Calculated properties

| Formula | Case | Functional | Remark | Result |
|---|---|---|---|---|
| H transfer from adsorbed CH<sub>3</sub>OH to adsorbed acac, giving Hacac* + CH<sub>3</sub>O*, on Rh(111) | Hacac: acetylacetone (enol), acac: acetylacetonate | optB88-vdW//rev-vdW-DF2 | the same calculation in rev-vdW-DF2 missed its lab check; a lower minimum lies just before the saddle | energy barrier measured from the isolated adsorbed reactants 0.22 eV |
| NH<sub>2</sub>/NH-terminated β-Si<sub>3</sub>N<sub>4</sub>(0001) (6.0 NH<sub>2</sub> nm⁻², 6.0 NH nm⁻²) | band of the bend of NH bonded to two Si (mixed with the wag of NH2 bonded to Si; torsion of NH2 bonded to Si; the 3rd highest in wavenumber of 3 such; one mode per cell) at the reacting site after the step Mo(CO)6 → Mo(CO)5* + CO, 1.5 nm² supercell | PBEsol | not checked against measurements; the product may have lower forms | I<sub>IR</sub> per cell (E ⊥ surface) 2.5 km/mol |
| W(110) with 0.9 Br per nm² on its terrace | etch step *WBr + *Br → WBr2(g) (the W is an adatom, and takes Br from the terrace), 1.13 nm² cell | rev-vdW-DF2//r2SCAN+rVV10 | not checked against measurements; the initial surface has a lower form; the open-shell product is less sure | net reaction energy after product desorption 7.03 eV |
| e + GeCl<sub>2</sub>I<sub>2</sub> → I + GeCl<sub>2</sub>I+ + 2e (dissociative ionization, gas phase) | - | ωB97M-V//ωB97X-D3(BJ) | not checked against measurements | reaction threshold energy from thermochemistry at 0 K 10.48 eV |